First-principles data

- tetragonal BiNa2KO4 in I-42m: HSE06 calculated band gap 3.25 eV
- Nb2ZrTiN4 in P3m1, on the lattice of Hf2ZrTiN4: HSE06 calculated band gap 0.00 eV
- thortveitite-type Sc2Ge2O7 in C2/m: r2SCAN formation enthalpy -2.77 eV/atom
- rhombohedral CsSbTe2 in R3m: PBEsol compression modulus 28 GPa
- cubic Pd4CdSc in F-43m, fixed ScCdNi4 cell: MACE-MPA-0 (machine-learned potential) (remark: without LO-TO splitting) ω_max(Γ) 480 cm-1
- Ru3AgNi2 in P3m1: PBEsol+SOC calculated band gap 0.00 eV
- monoclinic Rb4HFBr2 in P2/m: r2SCAN (remark: doubtful) harmonic average of the effective mass of holes over crystal directions 3.182 m0
- tetragonal SnCaN2 in I-42d: HSE06 (remark: doubtful) formation enthalpy -0.39 eV/atom